YAlO3 (R-3c) by r2SCAN, harmonic => r2SCAN-calculated lowest optical vibrational frequency at Γ (minus sign for imaginary modes) 33 cm-1, highest zone-centre mode frequency from r²SCAN, neglecting LO–TO splitting 780 cm-1, min. cell-doubling phonon freq. (r2SCAN, imaginary as negative) 57 cm-1, max. imag. phonon freq. (r2SCAN, listed as negative, 0 if none) 0 cm-1, highest phonon frequency calculated with r2SCAN 790 cm-1, average phonon frequency (r2SCAN) 401 cm-1
tetragonal Cd14GeTe16 (P-42m), (103) slab by r2SCAN+rVV10 => E_surf 0.4 J/m^2
orthorhombic KLi2AgP2O7 (C222_1), (001) slab by r2SCAN+rVV10 (remark: a learned potential puts a cut that couldn't be used 0.06 J/m² lower) => ionisation energy I at the semilocal level 5.72 eV, electron affinity χ from a semilocal functional 2.04 eV
In2Si2O7 (C2/m) by derived from a search for surface states (r2SCAN) => surface-to-bulk band gap ratio (semilocal DFT) 82 %
tetragonal strontium calcium oxide SrCa2O3 (I4/mmm) by HSEsol => mean atomic volume 15 Å³/atom
orthorhombic cesium scandium oxide CsSc3O5 (Pmmm) by r²SCAN => mean surface energy of the equilibrium morphology 0.42 J/m^2, percentage area of the main crystallographic form in the equilibrium habit 69 %, flatness of the minimum-surface-energy crystal shape 4.32, elongation of the equilibrium crystal shape 1.54, sphericity Ψ of the equilibrium particle shape 0.60, energy of formation for a particle 5 nanometres in size -3.326 eV per atom
orthorhombic lanthanum telluride LaTe3 (Cmcm) by r2SCAN+D4 => bulk modulus 40 GPa
Al2CTe (I-42d), (101) surface by r²SCAN => E_vac − E_VBM 4.7 eV
triclinic LiAlSiTeSe3 (P1) by r2SCAN+rVV10 => shear elastic modulus 18 GPa, modulus of elasticity 45 GPa
Hf3Co2CuInSb2 (Imm2) by r²SCAN => E_f -0.5 eV per atom
rhombohedral Ba3Sr3In2Ir2O12 (R32), (01-12) slab by r²SCAN (remark: may be polar) => E_surf 1.3 J/m^2
monoclinic silver telluride Ag2Te (Cc), spin polarisation off by r2SCAN+rVV10 => calculated minimum vertical gap between the valence and conduction bands 0.68 eV
monoclinic LiMgFeCr2VO8 (C2/m) by r²SCAN (remark: the magnetic order is undecided) => magnetic moment 0.0 μB per atom
monoclinic RhTa7Nb7ReO40 (Cm), (001) slab by r²SCAN => E_surf 0.7 J/m^2
Cu2Mo4O13 (P-1) by r²SCAN => ρ 4.59 g/cc, energy relative to competing phases 12 meV/atom, cohesive energy per atom 5.36 eV per atom
crocoite (PbCrO4) by G0W0@r2SCAN (with r2SCAN's spin-orbit coupling added) => smallest direct bandgap in single-shot GW (G₀W₀) with spin–orbit effects 3.47 eV, calculated offset of the smallest direct gap above the band gap in G0W0 with SOC 0.06 eV
tetragonal Mn-Fe-Hg compound Mn4Fe10Hg3 (P-4m2) by r²SCAN => magnetic moment 0.0 μB per atom
triclinic CdIn6SnTe8Se4 (P1) by r2SCAN+rVV10 => E_f -0.4 eV per atom
MnAl2O5 (Cmcm), (110) surface by r²SCAN => E_surf 1.1 J/m^2
triclinic HgAu2O(CO3) (P1) by r2SCAN+rVV10 => ρ 8.84 g/cc, energy relative to competing phases 165 meV/atom, cohesive energy per atom 3.98 eV per atom
tetragonal hafnium vanadium silicide Hf7V9Si8 (P4mm) by r²SCAN => calculated energy gap 0.0 eV
LiTiO(AsO4) (P21/c) by HSE => calculated minimum vertical gap between the valence and conduction bands 4.83 eV
Cd2Si2AsP3 (C2) by r²SCAN => bulk modulus 79 GPa
monoclinic silver copper oxide AgCuO2 (C2/m) by r²SCAN => shear elastic modulus 18 GPa, modulus of elasticity 49 GPa
trigonal technetium ruthenium oxide Tc3RuO (P-3m1), spin polarisation off by r²SCAN => E_f -0.5 eV per atom
tetragonal calcium silver rhenium oxide CaAgReO5 (P4/nmm) by r²SCAN => mean surface energy of the equilibrium morphology 0.33 J/m^2, percentage area of the main crystallographic form in the equilibrium habit 63 %, flatness of the minimum-surface-energy crystal shape 2.07, elongation of the equilibrium crystal shape 1, sphericity Ψ of the equilibrium particle shape 0.83, energy of formation for a particle 5 nanometres in size -1.856 eV per atom
Sc4CO3 (C2/m) by r²SCAN => shear elastic modulus 128 GPa, modulus of elasticity 311 GPa
orthorhombic CdSiN2 (Pna2_1) by r2SCAN+rVV10 => E_f -0.8 eV per atom
hexagonal scandium niobium silicide Sc3Nb2Si3 (P6_3/mcm) by r²SCAN => shear elastic modulus 90 GPa, modulus of elasticity 219 GPa
Hf8ON2 (C2/m), (001) surface by RPBE => energy of hydrogen adsorption with the revised Perdew–Burke–Ernzerhof (RPBE) functional -1.22 eV
orthorhombic lead manganese oxide PbMnO4 (Pbcn) by r2SCAN+U (remark: the magnetic order is undecided) => site magnetic moment (max.) 2.56 μB, μ_0M_s 0.51 T, E(lowest non-FM order) − E(FM) -1 meV per magnetic atom
rhombohedral GeSb2S4 (R-3m), (0001) slab by r2SCAN+rVV10 => E_surf 0.1 J/m^2